Computed values

- wurtzite AlN with Ca on 8.33% of the cation sites and Zr on 8.33% of the cation sites, (0001) film at 0% biaxial strain, one quasi-random Al40Ca4Zr4N48 cell, uniform polarization reversal through the layered hexagonal structure: r2SCAN+rVV10 (remark: not checked against measurements) switching barrier 362.6 meV per formula unit, energy of the reversed state relative to the start, with the dopants left in place 15.1 meV per formula unit, spontaneous polarization (half the charge switched along c) 122.1 μC/cm²
- w-Al0.75Sc0.25N with 6.25% Si and 2.08% compensating vacancies on the cation sublattice, -3% biaxially strained (0001) film, disorder represented by a single Al32Sc12Si3N48 SQS, concerted polarization flip through the flat-layered hexagonal structure: DFT (r2SCAN) (remark: not checked against measurements) switching barrier 496.5 meV per formula unit, energy of the reversed state relative to the start, with the dopants left in place -1.8 meV per formula unit, spontaneous polarization (half the charge switched along c) 132.6 μC/cm²
- V/N co-substituted polar orthorhombic ZrO2, V at 6.25% of the cation sublattice and N at 3.12% of the anion sublattice, 0 GPa, one Zr30V2O62N2 quasirandom supercell, lowest of the unconstrained ferroelectric switching paths found, 32 formula units: DFT (r2SCAN) (remark: not checked against measurements) switching barrier 18.1 meV per formula unit
- AlN (wurtzite), Sr content 8.33% and Ti content 8.33% of cation sites, zero stress, single Al40Sr4Ti4N48 SQS, homogeneous polarization switching via the nonpolar h-BN-like phase: r2SCAN+rVV10 (remark: not checked against measurements) switching barrier 263.9 meV per formula unit, energy of the reversed state relative to the start, with the dopants left in place 21.6 meV per formula unit, spontaneous polarization (half the charge switched along c) 126.8 μC/cm²
- polar orthorhombic (Pca21) Hf0.5Zr0.5O2 with Sr on 3.12% of the cation sites and compensating vacancies on 1.56% of the O sites, (001) film at -2% biaxial strain, one quasi-random Zr16Hf15SrO63 cell, uniform polarization reversal with oxygen crossing the cation planes, through Pbcm: DFT-LDA (remark: not checked against measurements) switching barrier 128.0 meV per formula unit, energy of the reversed state relative to the start, with the dopants left in place 0.5 meV per formula unit, spontaneous polarization (half the charge switched along c) 64.7 μC/cm²
- wurtzite AlN with Zn on 8.33% of the cation sites and Hf on 8.33% of the cation sites, (0001) film at -3% biaxial strain, one quasi-random Al40Zn4Hf4N48 cell, uniform polarization reversal through the layered hexagonal structure: DFT (r2SCAN) (remark: not checked against measurements) switching barrier 587.9 meV per formula unit, energy of the reversed state relative to the start, with the dopants left in place 5.4 meV per formula unit, spontaneous polarization (half the charge switched along c) 141.6 μC/cm²
- AlN (wurtzite), Mg content 16.7% and Ti content 16.7% of cation sites, (0001) film, εxx = εyy = -3%, single SQS cell (Al32Mg8Ti8N48), lowest unconstrained switching pathway found, 48 f.u. switched: r2SCAN+rVV10 (remark: not checked against measurements) switching barrier 83.6 meV per formula unit
- Pca2₁ HfO2 with 3.12% Be on cation sites, compensated by vacancies on 1.56% of O sites, (001) thin film, in-plane biaxial strain +2%, one Hf31BeO63 quasirandom supercell, homogeneous ferroelectric switching along the polar/spacer layer-exchange path: DFT (r2SCAN) (remark: not checked against measurements) switching barrier 29.3 meV per formula unit, energy of the reversed state relative to the start, with the dopants left in place 7.8 meV per formula unit, spontaneous polarization (half the charge switched along c) 37.5 μC/cm²
- vacancy-compensated HfO2:La (space group Pca21, 12.5 at.% La on a cation basis, 3.12% of O sites empty, dopants filling neighboring cation planes ⊥ c in turn), no applied stress, Hf28La4O62 supercell, polarity inversion in 32 f.u. via the lowest-energy unconstrained route found: HSE06 on r2SCAN+rVV10 geometries (remark: not checked against measurements; the polar phase is strongly distorted) switching barrier 92.3 meV per formula unit
- Pca2₁ HfO2 with 6.25% Mg on cation sites, compensated by vacancies on 3.12% of O sites, (001) epitaxial film, biaxial strain of -2%, alloy modelled by one Hf30Mg2O62 SQS, spatially uniform switching by oxygen transit through the metal planes, via Pbcm: DFT-LDA (remark: not checked against measurements) switching barrier 144.7 meV per formula unit, energy of the reversed state relative to the start, with the dopants left in place 18.2 meV per formula unit, spontaneous polarization (half the charge switched along c) 70.2 μC/cm²
- AlN (wurtzite), Zn content 12.5% and W content 4.17% of cation sites, zero stress, single Al40Zn6W2N48 SQS, homogeneous polarization switching via the nonpolar h-BN-like phase: DFT-LDA (remark: not checked against measurements) switching barrier 157.2 meV per formula unit, energy of the reversed state relative to the start, with the dopants left in place 3.5 meV per formula unit, spontaneous polarization (half the charge switched along c) 132.4 μC/cm²
- Pca2₁ ZrO2 with 6.25% Nd on cation sites, compensated by vacancies on 1.56% of O sites, (001) film, εxx = εyy = -2%, single SQS cell (Zr30Nd2O63), lowest unconstrained switching pathway found, 32 f.u. switched: DFT-LDA (remark: not checked against measurements) switching barrier 29.7 meV per formula unit
- ZnO (wurtzite), Li content 4.17% and Al content 4.17% of cation sites, 0 GPa, one Zn44Li2Al2O48 quasirandom supercell, lowest of the unconstrained ferroelectric switching paths found, 48 formula units: DFT (r2SCAN) (remark: not checked against measurements) switching barrier 56.1 meV per formula unit
- polar orthorhombic (Pca21) Hf0.75Zr0.25O2 with Sr on 3.12% of the cation sites and compensating vacancies on 1.56% of the O sites, stress-free, one quasi-random Hf23Zr8SrO63 cell, uniform polarization reversal with oxygen crossing the cation planes, through Pbcm: DFT (r2SCAN) (remark: not checked against measurements) switching barrier 163.7 meV per formula unit, energy of the reversed state relative to the start, with the dopants left in place -1.5 meV per formula unit, spontaneous polarization (half the charge switched along c) 66.6 μC/cm²
- Mg,W-codoped polar orthorhombic HfO2 (Pca2₁) with 3.12% Mg and 3.12% W on the cation sites, zero stress, single Hf30MgWO64 SQS, homogeneous polarization switching via Pbcm, O ions crossing the cation planes: DFT (PBEsol) (remark: not checked against measurements) switching barrier 163.8 meV per formula unit, energy of the reversed state relative to the start, with the dopants left in place -0.7 meV per formula unit, spontaneous polarization (half the charge switched along c) 68.8 μC/cm²
- GaN (wurtzite), Mg content 8.33% and Hf content 8.33% of cation sites, -2% biaxially strained (0001) film, disorder represented by a single Ga40Mg4Hf4N48 SQS, concerted polarization flip through the flat-layered hexagonal structure: DFT (r2SCAN) (remark: not checked against measurements) switching barrier 538.4 meV per formula unit, energy of the reversed state relative to the start, with the dopants left in place 3.9 meV per formula unit, spontaneous polarization (half the charge switched along c) 135.1 μC/cm²
- polar orthorhombic Hf0.5Zr0.5O2 (space group 29) with a cation-site Ti fraction of 12.5%, film orientation (111), biaxial strain +2%, one Hf14Zr14Ti4O64 SQS, switching path: uniform, via tetragonal: DFT (r2SCAN) (remark: not checked against measurements) switching barrier 33.7 meV per formula unit, energy of the reversed state relative to the start, with the dopants left in place 12.5 meV per formula unit, spontaneous polarization (half the charge switched along c) 37.1 μC/cm²
- Pca2₁ HfO2 with 6.25% La on cation sites, compensated by vacancies on 1.56% of O sites, (111) epitaxial film, biaxial strain of +1%, alloy modelled by one Hf30La2O63 SQS, spatially uniform switching by oxygen transit through the metal planes, via Pbcm: DFT (r2SCAN) (remark: not checked against measurements) switching barrier 168.0 meV per formula unit, energy of the reversed state relative to the start, with the dopants left in place 3.4 meV per formula unit, spontaneous polarization (half the charge switched along c) 69.3 μC/cm²
- Pca2₁ Hf0.5Zr0.5O2 with 6.25% Al on cation sites, compensated by vacancies on 1.56% of O sites, (001) thin film, in-plane biaxial strain +1%, one Hf15Zr15Al2O63 quasirandom supercell, homogeneous ferroelectric switching along the polar/spacer layer-exchange path: HSE06 on r2SCAN+rVV10 geometries (remark: not checked against measurements; may be too low, as this method's own top may lie elsewhere) switching barrier 11.7 meV per formula unit
- AlN (wurtzite), Ca content 8.33% and Ti content 8.33% of cation sites, (0001) film, εxx = εyy = +2%, single SQS cell (Al40Ca4Ti4N48), lowest unconstrained switching pathway found, 48 f.u. switched: DFT-LDA (remark: not checked against measurements) switching barrier 64.6 meV per formula unit
- Ba,Ta-codoped polar orthorhombic ZrO2 (Pca2₁) with 6.25% Ba and 12.5% Ta on the cation sites, unstressed, a single quasi-random Zr26Ta4Ba2O64 supercell, uniform P reversal in which polar and spacer layers trade places: DFT-LDA (remark: not checked against measurements) switching barrier 38.0 meV per formula unit, energy of the reversed state relative to the start, with the dopants left in place -1.1 meV per formula unit, spontaneous polarization (half the charge switched along c) 51.9 μC/cm²
- Pca2₁ HfO2 with 6.25% Ho on cation sites, compensated by vacancies on 1.56% of O sites, 0 GPa, one Hf30Ho2O63 quasirandom supercell, lowest of the unconstrained ferroelectric switching paths found, 32 formula units: DFT (r2SCAN) (remark: not checked against measurements) switching barrier 55.5 meV per formula unit
- Al0.75Sc0.25N (wurtzite), Mg content 2.08% and Hf content 2.08% of cation sites, zero stress, single Al34Sc12HfMgN48 SQS, homogeneous polarization switching via the nonpolar h-BN-like phase: HSE06 on r2SCAN+rVV10 geometries (remark: not checked against measurements) switching barrier 105.0 meV per formula unit
- Pca2₁ ZrO2 with 6.25% La on cation sites, compensated by vacancies on 1.56% of O sites, (001) epitaxial film, biaxial strain of -2%, alloy modelled by one Zr30La2O63 SQS, spatially uniform switching by oxygen transit through the metal planes, via Pbcm: DFT (r2SCAN) (remark: not checked against measurements) switching barrier 122.9 meV per formula unit, energy of the reversed state relative to the start, with the dopants left in place 4.9 meV per formula unit, spontaneous polarization (half the charge switched along c) 64.7 μC/cm²